DFT results

Within r²SCAN, cubic Ag$_2$As$_2$O$_7$ (Fd$\bar{3}$m) is found to have an atomic volume of 10.4 A^3/atom.
Within r²SCAN, cubic InPtRhHf (F$\bar{4}$3m) is found to have an atomic volume of 17.2 A^3/atom.
Within r2SCAN+U, triclinic Ti$_{19}$O$_{30}$ (P1) is found to have an atomic volume of 10.9 A^3/atom.
tetragonal CuMnSrAs$_2$ (I$\bar{4}$m2) was studied in r²SCAN, where its atomic volume equals 20.6 A^3/atom.
Within r2SCAN+U, RaNiOsO6 (P312) is found to have an atomic volume of 15.3 A^3/atom.
Within r²SCAN, orthorhombic VNi$_3$Te$_2$Se$_2$ (Cmm2) is found to have an atomic volume of 21.6 A^3/atom.
Within r2SCAN+rVV10, orthorhombic PtKCsS$_2$ (Imm2) is found to have an atomic volume of 26.5 A^3/atom.
Within r²SCAN, orthorhombic Sn$_2$Pb$_5$Ce$_3$ (Cmmm) is found to have an atomic volume of 29.4 A^3/atom.
Within r²SCAN, monoclinic V$_4$NbTa$_3$O$_{20}$ (Pm) is found to have an atomic volume of 16.4 A^3/atom.
Within r²SCAN, Pd8ZnAl2 (Immm) is found to have an atomic volume of 14.8 A^3/atom.
monoclinic InAu$_4$Ag (C2/m) was studied in r²SCAN, where its atomic volume equals 18.1 A^3/atom.
Within r²SCAN, orthorhombic Pd$_5$La$_2$Sb$_3$ (Cmc2$_1$) is found to have an atomic volume of 21.7 A^3/atom.